Relaxed structures from a DFT study of Si on C's site at the Frank partial of interstitial type in C (Fd-3m)

They can include metastable forms and reference structures, such as a clean host or a free molecule. Learned potentials proposed many of the starting structures, and made any amorphous part.

The defect in the dipole's cell (C623Si), relaxed in r2SCAN:
624
Lattice="13.1884 -13.3421 0.0001 13.2961 13.3421 0.0001 0 0 10.0687" pbc="T T T"
C 16.674 -8.154 0.002
C 16.701 -6.628 0.025
C 12.283 -6.461 0.007
C 18.182 -6.257 0.045
C 9.328 -6.074 0.003
C 13.76 -5.96 0.02
C 9.31 -4.508 0.027
C 13.769 -4.419 0.045
C 19.692 -4.35 0.044
C 10.789 -3.917 0.045
C 15.309 3.929 0.043
C 12.332 4.428 0.048
C 16.789 4.52 0.026
C 12.344 5.968 0.021
C 16.775 6.083 0.002
C 7.923 6.253 0.047
C 13.821 6.471 0.007
C 9.405 6.629 0.028
C 9.434 8.157 0.002
C 18.208 -4.699 0.056
C 15.263 -3.951 0.06
C 19.744 -2.8 0.057
C 15.282 -2.383 0.087
C 10.779 -2.347 0.077
C 7.779 -1.946 0.083
C 16.781 -1.917 0.104
C 12.285 -1.816 0.083
C 16.726 -0.272 0.14
C 12.294 -0.249 0.11
C 13.793 0.26 0.106
C 13.807 1.828 0.082
C 9.315 1.924 0.125
C 18.286 1.963 0.051
C 10.815 2.392 0.095
C 15.312 2.361 0.073
C 6.369 2.744 0.09
C 10.837 3.957 0.064
C 6.423 4.324 0.069
C 7.897 4.691 0.066
C 9.324 0.307 0.19
C 18.146 0.272 0.151
C 7.85 -0.163 0.294
C 5.333 -0.903 1.008
C 23.586 -1.253 1.146
C 3.88 -0.723 1.074
C 22.254 -0.707 1.101
C 3.87 0.713 1.096
C 22.248 0.73 1.076
C 20.805 0.928 1.068
C 2.536 1.259 1.145
C 13.004 -12.576 1.16
C 15.851 -10.583 1.206
C 11.59 -10.529 1.194
C 13.011 -10.007 1.206
C 8.635 -8.699 1.223
C 13.015 -8.493 1.234
C 10.092 -8.068 1.234
C 14.475 -8.012 1.247
C 7.133 -6.307 1.243
C 7.114 -4.751 1.246
C 4.122 -3.137 1.191
C 21.958 -3.11 1.226
C 23.453 -2.752 1.205
C 5.55 -2.391 1.183
C 24.92 1.277 1.156
C 20.553 2.402 1.198
C 4.158 3.115 1.224
C 21.988 3.146 1.198
C 18.989 4.756 1.248
C 18.971 6.313 1.243
C 11.632 8.019 1.248
C 16.015 8.078 1.232
C 13.093 8.501 1.233
C 17.472 8.707 1.219
C 13.101 10.015 1.205
C 14.523 10.537 1.191
C 14.495 12.073 1.153
C 13.115 12.585 1.16
C 17.395 -8.726 1.259
C 18.912 -6.852 1.307
C 10.072 -6.538 1.257
C 14.491 -6.491 1.273
C 15.974 -6.06 1.289
C 11.542 -5.964 1.271
C 20.416 -4.944 1.3
C 15.994 -4.513 1.312
C 11.536 -4.417 1.297
C 17.478 -4.103 1.326
C 8.565 -4.038 1.29
C 13.028 -3.894 1.31
C 17.523 -2.521 1.349
C 8.533 -2.42 1.33
C 13.034 -2.338 1.337
C 19.068 -2.234 1.341
C 10.031 -1.832 1.346
C 14.542 -1.838 1.35
C 16.057 1.849 1.343
C 13.063 2.349 1.338
C 17.555 2.434 1.328
C 13.072 3.905 1.311
C 17.534 4.046 1.289
C 8.618 4.094 1.335
C 14.564 4.429 1.297
C 10.106 4.512 1.317
C 5.697 4.936 1.306
C 14.561 5.974 1.271
C 10.129 6.062 1.291
C 11.613 6.497 1.275
C 16.033 6.548 1.256
C 7.198 6.849 1.306
C 8.717 8.729 1.259
C 14.538 -0.263 1.376
C 10.057 -0.234 1.41
C 11.551 0.276 1.379
C 16.026 0.257 1.399
C 11.557 1.85 1.355
C 7.085 2.097 1.42
C 8.581 2.502 1.373
Si 19.023 -0.413 1.581
C 7.121 0.436 1.664
C 5.734 -0.068 2.157
C 20.523 0.127 2.307
C 4.639 1.047 2.344
C 13.678 -12.064 2.423
C 3.358 -2.73 2.436
C 3.254 -1.243 2.364
C 21.529 -1.026 2.38
C 1.865 -0.753 2.399
C 24.263 -0.748 2.412
C 1.859 0.756 2.406
C 24.259 0.762 2.404
C 22.875 1.252 2.379
C 22.757 2.739 2.443
C 12.443 12.072 2.423
C 13.715 -10.526 2.459
C 10.87 -10.032 2.459
C 15.158 -10.045 2.47
C 10.839 -8.528 2.486
C 15.194 -8.546 2.501
C 16.676 -8.152 2.52
C 12.288 -7.986 2.499
C 7.867 -6.743 2.502
C 16.702 -6.625 2.543
C 12.284 -6.46 2.524
C 9.328 -6.073 2.52
C 13.761 -5.958 2.537
C 9.311 -4.507 2.544
C 6.379 -4.321 2.492
C 6.322 -2.763 2.478
C 21.259 -2.509 2.483
C 4.864 2.519 2.477
C 19.783 2.772 2.494
C 19.724 4.328 2.498
C 16.789 4.52 2.545
C 21.187 5.063 2.49
C 12.344 5.968 2.539
C 16.775 6.084 2.519
C 13.821 6.471 2.524
C 9.405 6.629 2.545
C 18.238 6.751 2.501
C 13.82 7.996 2.498
C 9.435 8.157 2.521
C 18.216 8.288 2.486
C 15.27 8.539 2.484
C 10.916 8.553 2.501
C 15.243 10.042 2.455
C 10.956 10.053 2.472
C 12.399 10.534 2.459
C 18.185 -6.253 2.564
C 18.211 -4.69 2.58
C 13.77 -4.417 2.563
C 19.696 -4.336 2.587
C 10.789 -3.917 2.562
C 15.266 -3.948 2.577
C 19.759 -2.774 2.587
C 15.289 -2.379 2.605
C 10.779 -2.346 2.594
C 7.779 -1.946 2.599
C 16.795 -1.909 2.633
C 12.286 -1.816 2.601
C 12.294 -0.248 2.627
C 13.794 0.26 2.627
C 13.808 1.828 2.602
C 9.315 1.925 2.642
C 18.299 1.969 2.624
C 10.815 2.392 2.612
C 15.313 2.361 2.595
C 6.369 2.744 2.607
C 15.309 3.93 2.562
C 10.838 3.957 2.582
C 6.423 4.324 2.586
C 12.332 4.428 2.565
C 7.897 4.691 2.584
C 7.924 6.254 2.566
C 16.753 -0.266 2.719
C 9.324 0.307 2.707
C 7.85 -0.163 2.811
C 18.185 0.296 2.917
C 5.333 -0.903 3.525
C 3.88 -0.723 3.591
C 22.281 -0.702 3.645
C 3.87 0.713 3.613
C 22.279 0.739 3.633
C 20.837 0.927 3.572
C 13.006 -12.576 3.68
C 15.851 -10.583 3.723
C 11.592 -10.528 3.712
C 13.012 -10.006 3.724
C 8.638 -8.697 3.741
C 4.122 -3.136 3.708
C 21.958 -3.108 3.744
C 23.456 -2.752 3.728
C 5.55 -2.391 3.7
C 23.6 -1.254 3.68
C 2.536 1.26 3.663
C 24.923 1.278 3.677
C 20.571 2.406 3.713
C 4.158 3.116 3.741
C 21.993 3.149 3.717
C 16.015 8.078 3.749
C 17.472 8.708 3.737
C 13.102 10.016 3.723
C 14.523 10.537 3.709
C 14.496 12.073 3.671
C 13.117 12.585 3.68
C 17.395 -8.725 3.776
C 13.017 -8.492 3.751
C 10.093 -8.067 3.751
C 14.477 -8.01 3.765
C 18.912 -6.85 3.825
C 10.073 -6.537 3.774
C 14.493 -6.488 3.791
C 7.133 -6.306 3.761
C 15.978 -6.055 3.806
C 11.543 -5.963 3.788
C 20.415 -4.94 3.822
C 7.115 -4.751 3.763
C 16 -4.503 3.83
C 11.536 -4.417 3.814
C 17.49 -4.087 3.845
C 8.565 -4.037 3.807
C 13.028 -3.894 3.827
C 8.533 -2.42 3.847
C 13.072 3.905 3.829
C 17.532 4.057 3.814
C 14.564 4.429 3.815
C 10.105 4.512 3.835
C 18.989 4.763 3.767
C 5.697 4.937 3.824
C 14.561 5.975 3.788
C 10.129 6.063 3.809
C 18.971 6.316 3.761
C 11.613 6.497 3.792
C 16.032 6.549 3.773
C 7.198 6.851 3.826
C 11.633 8.019 3.765
C 13.093 8.501 3.751
C 8.717 8.73 3.777
C 17.527 -2.487 3.88
C 13.033 -2.339 3.853
C 19.023 -2.083 3.919
C 10.031 -1.832 3.863
C 14.54 -1.839 3.869
C 14.531 -0.264 3.9
C 10.056 -0.234 3.927
C 16.013 0.248 3.933
C 11.55 0.276 3.896
C 11.556 1.85 3.872
C 16.055 1.851 3.868
C 7.084 2.097 3.937
C 13.063 2.35 3.856
C 8.581 2.502 3.89
C 17.557 2.456 3.86
C 8.617 4.095 3.852
C 18.981 -0.38 4.197
C 7.12 0.436 4.181
C 5.734 -0.068 4.674
C 20.389 0.094 4.698
C 13.678 -12.064 4.942
C 3.254 -1.243 4.881
C 21.481 -1.037 4.874
C 1.865 -0.753 4.917
C 24.27 -0.748 4.936
C 1.86 0.756 4.925
C 24.266 0.763 4.931
C 4.639 1.047 4.861
C 22.884 1.256 4.905
C 12.447 12.072 4.946
C 13.716 -10.525 4.977
C 10.871 -10.03 4.978
C 15.158 -10.045 4.988
C 10.84 -8.527 5.004
C 15.194 -8.545 5.018
C 16.676 -8.151 5.037
C 12.288 -7.985 5.016
C 7.867 -6.742 5.019
C 12.285 -6.46 5.041
C 9.329 -6.073 5.037
C 6.379 -4.321 5.009
C 6.322 -2.763 4.996
C 3.358 -2.73 4.954
C 21.248 -2.51 4.994
C 4.864 2.519 4.994
C 22.76 2.742 4.964
C 19.788 2.776 5.004
C 19.727 4.332 5.013
C 21.188 5.064 5.007
C 16.774 6.087 5.038
C 13.821 6.472 5.041
C 18.238 6.753 5.019
C 13.82 7.996 5.015
C 9.434 8.158 5.038
C 18.216 8.289 5.004
C 15.27 8.539 5.001
C 10.916 8.553 5.02
C 15.243 10.043 4.973
C 10.956 10.052 4.99
C 12.4 10.533 4.978
C 16.703 -6.623 5.06
C 18.185 -6.25 5.081
C 13.761 -5.958 5.054
C 18.21 -4.685 5.095
C 9.311 -4.507 5.061
C 13.77 -4.418 5.08
C 19.686 -4.319 5.096
C 10.789 -3.917 5.079
C 15.265 -3.948 5.094
C 19.739 -2.732 5.11
C 15.284 -2.382 5.124
C 10.779 -2.347 5.111
C 7.779 -1.946 5.117
C 12.284 -1.817 5.118
C 12.292 -0.249 5.146
C 13.79 0.259 5.146
C 13.807 1.828 5.12
C 18.32 1.971 5.123
C 10.814 2.392 5.129
C 15.313 2.361 5.113
C 6.369 2.744 5.124
C 15.308 3.931 5.081
C 10.837 3.957 5.099
C 6.422 4.324 5.103
C 12.331 4.428 5.082
C 16.788 4.526 5.064
C 7.897 4.691 5.101
C 12.344 5.968 5.056
C 7.923 6.254 5.083
C 9.404 6.63 5.062
C 16.786 -1.913 5.151
C 16.77 -0.295 5.222
C 9.323 0.306 5.224
C 9.315 1.924 5.159
C 7.85 -0.163 5.328
C 18.251 0.177 5.343
C 5.333 -0.903 6.043
C 3.88 -0.723 6.109
C 22.246 -0.705 6.141
C 3.87 0.713 6.13
C 22.239 0.732 6.122
C 20.783 0.914 6.054
C 13.006 -12.576 6.2
C 15.851 -10.583 6.24
C 11.592 -10.528 6.231
C 13.012 -10.006 6.242
C 4.122 -3.136 6.226
C 23.449 -2.752 6.242
C 5.55 -2.391 6.218
C 23.581 -1.252 6.187
C 2.537 1.26 6.18
C 24.923 1.278 6.197
C 20.56 2.402 6.225
C 21.989 3.147 6.233
C 13.102 10.015 6.241
C 14.523 10.537 6.227
C 14.497 12.073 6.19
C 13.118 12.585 6.199
C 8.636 -8.698 6.258
C 17.395 -8.725 6.293
C 13.016 -8.492 6.269
C 10.092 -8.068 6.269
C 14.477 -8.011 6.282
C 18.911 -6.85 6.34
C 10.072 -6.537 6.291
C 14.493 -6.489 6.308
C 7.134 -6.306 6.278
C 15.977 -6.055 6.323
C 11.542 -5.964 6.305
C 20.41 -4.932 6.336
C 7.115 -4.75 6.28
C 15.998 -4.505 6.347
C 11.535 -4.417 6.331
C 8.565 -4.037 6.324
C 13.027 -3.895 6.344
C 21.952 -3.109 6.258
C 4.158 3.116 6.258
C 13.071 3.905 6.346
C 17.535 4.054 6.325
C 14.563 4.43 6.332
C 18.99 4.762 6.282
C 5.697 4.938 6.34
C 14.56 5.976 6.305
C 10.129 6.062 6.325
C 18.972 6.316 6.278
C 11.613 6.497 6.309
C 16.032 6.551 6.291
C 7.196 6.854 6.34
C 11.633 8.019 6.283
C 16.015 8.08 6.266
C 13.093 8.501 6.268
C 8.714 8.731 6.292
C 17.472 8.708 6.254
C 17.487 -4.089 6.362
C 17.521 -2.494 6.397
C 8.532 -2.42 6.365
C 13.032 -2.34 6.37
C 19.02 -2.09 6.44
C 10.031 -1.833 6.38
C 14.538 -1.841 6.384
C 14.538 -0.267 6.41
C 10.055 -0.234 6.444
C 16.035 0.243 6.439
C 11.547 0.276 6.413
C 16.063 1.845 6.378
C 11.555 1.85 6.389
C 13.061 2.35 6.372
C 17.566 2.439 6.365
C 8.58 2.501 6.407
C 8.617 4.094 6.369
C 10.105 4.512 6.352
C 7.084 2.096 6.454
C 18.981 -0.423 6.684
C 7.121 0.435 6.698
C 5.734 -0.068 7.191
C 20.374 0.076 7.196
C 3.254 -1.243 7.399
C 21.471 -1.041 7.385
C 1.866 -0.753 7.434
C 24.256 -0.749 7.447
C 1.86 0.756 7.442
C 24.25 0.761 7.441
C 4.639 1.047 7.378
C 22.858 1.25 7.41
C 13.679 -12.064 7.459
C 13.716 -10.525 7.494
C 10.868 -10.033 7.494
C 15.158 -10.045 7.505
C 10.838 -8.529 7.521
C 15.194 -8.546 7.535
C 12.287 -7.987 7.533
C 7.867 -6.742 7.536
C 6.379 -4.321 7.526
C 6.322 -2.763 7.513
C 3.358 -2.73 7.471
C 21.243 -2.514 7.51
C 4.865 2.519 7.511
C 22.752 2.738 7.478
C 19.783 2.772 7.517
C 19.726 4.33 7.529
C 21.187 5.063 7.523
C 18.238 6.752 7.536
C 13.82 7.996 7.532
C 18.216 8.288 7.521
C 15.27 8.539 7.519
C 10.915 8.552 7.535
C 15.243 10.042 7.49
C 10.954 10.052 7.505
C 12.397 10.534 7.494
C 12.439 12.072 7.46
C 16.675 -8.152 7.554
C 16.702 -6.625 7.577
C 12.283 -6.461 7.558
C 18.184 -6.253 7.597
C 9.328 -6.073 7.554
C 13.76 -5.959 7.572
C 18.208 -4.689 7.611
C 9.31 -4.507 7.579
C 13.769 -4.419 7.597
C 19.684 -4.324 7.611
C 15.263 -3.951 7.611
C 10.788 -3.917 7.596
C 19.734 -2.741 7.628
C 15.281 -2.385 7.639
C 10.778 -2.347 7.628
C 7.779 -1.946 7.634
C 12.283 -1.817 7.634
C 13.806 1.828 7.633
C 18.319 1.966 7.628
C 10.814 2.392 7.646
C 15.312 2.361 7.624
C 6.369 2.744 7.641
C 15.308 3.931 7.594
C 10.837 3.957 7.616
C 6.422 4.324 7.62
C 12.331 4.428 7.599
C 16.788 4.525 7.576
C 7.897 4.691 7.616
C 12.344 5.968 7.573
C 16.774 6.086 7.553
C 7.923 6.252 7.598
C 13.821 6.471 7.558
C 9.404 6.629 7.578
C 9.433 8.157 7.553
C 16.781 -1.919 7.664
C 16.765 -0.299 7.727
C 12.291 -0.249 7.659
C 9.323 0.306 7.741
C 13.788 0.258 7.656
C 9.315 1.924 7.676
C 7.85 -0.163 7.845
C 18.249 0.165 7.817
C 5.334 -0.903 8.56
C 3.88 -0.723 8.626
C 3.871 0.713 8.647
C 22.228 0.727 8.638
C 20.771 0.908 8.575
C 13.003 -12.576 8.713
C 11.59 -10.529 8.746
C 4.122 -3.137 8.743
C 5.55 -2.391 8.735
C 23.575 -1.253 8.702
C 22.237 -0.709 8.656
C 2.537 1.259 8.697
C 24.918 1.277 8.708
C 20.554 2.396 8.743
C 21.986 3.144 8.748
C 14.523 10.537 8.743
C 14.495 12.073 8.705
C 13.115 12.584 8.712
C 15.851 -10.584 8.757
C 13.011 -10.007 8.758
C 8.634 -8.7 8.774
C 17.395 -8.726 8.81
C 13.015 -8.493 8.786
C 10.091 -8.069 8.786
C 14.475 -8.012 8.799
C 10.071 -6.538 8.808
C 14.491 -6.49 8.825
C 7.133 -6.306 8.795
C 15.975 -6.058 8.84
C 11.542 -5.965 8.822
C 20.413 -4.948 8.848
C 7.114 -4.751 8.797
C 11.535 -4.418 8.848
C 8.564 -4.038 8.841
C 21.954 -3.114 8.774
C 23.449 -2.754 8.757
C 4.157 3.115 8.775
C 17.531 4.054 8.834
C 14.564 4.429 8.848
C 18.988 4.76 8.798
C 14.561 5.975 8.822
C 10.129 6.062 8.842
C 18.971 6.315 8.795
C 11.613 6.497 8.826
C 16.032 6.549 8.807
C 11.632 8.019 8.799
C 16.015 8.078 8.784
C 13.093 8.501 8.785
C 8.715 8.726 8.808
C 17.472 8.707 8.771
C 13.101 10.015 8.757
C 18.911 -6.854 8.857
C 15.996 -4.509 8.864
C 17.483 -4.096 8.878
C 13.026 -3.896 8.861
C 17.516 -2.503 8.909
C 8.533 -2.42 8.882
C 13.031 -2.34 8.887
C 19.012 -2.11 8.949
C 10.031 -1.832 8.897
C 14.535 -1.842 8.899
C 14.527 -0.265 8.916
C 16.004 0.244 8.937
C 11.55 0.276 8.93
C 16.052 1.849 8.886
C 11.556 1.85 8.906
C 13.062 2.35 8.889
C 8.581 2.501 8.925
C 17.554 2.451 8.867
C 13.072 3.905 8.862
C 8.617 4.094 8.886
C 10.105 4.512 8.869
C 5.697 4.936 8.857
C 7.198 6.847 8.853
C 10.056 -0.234 8.962
C 7.085 2.097 8.971
C 18.947 -0.415 9.158
C 7.121 0.435 9.216
C 5.734 -0.068 9.709
C 20.354 0.049 9.713
C 3.254 -1.243 9.915
C 21.464 -1.052 9.905
C 4.639 1.047 9.895
C 22.864 1.252 9.919
C 13.677 -12.064 9.974
C 13.715 -10.526 10.011
C 10.867 -10.033 10.01
C 15.157 -10.046 10.022
C 10.838 -8.529 10.038
C 6.379 -4.321 10.043
C 6.322 -2.763 10.03
C 3.358 -2.73 9.988
C 21.247 -2.529 10.025
C 1.865 -0.753 9.95
C 24.259 -0.749 9.959
C 1.859 0.756 9.958
C 24.254 0.761 9.953
C 4.865 2.519 10.028
C 22.752 2.738 9.992
C 19.78 2.765 10.032
C 19.723 4.325 10.046
C 21.186 5.061 10.04
C 13.82 7.996 10.049
C 18.216 8.287 10.038
C 15.27 8.539 10.036
C 15.243 10.042 10.007
C 10.955 10.052 10.022
C 12.398 10.534 10.01
C 12.441 12.072 9.973
C 15.193 -8.547 10.052
C 12.287 -7.987 10.05
C 7.866 -6.743 10.053
C 18.238 6.75 10.053
C 10.916 8.552 10.052
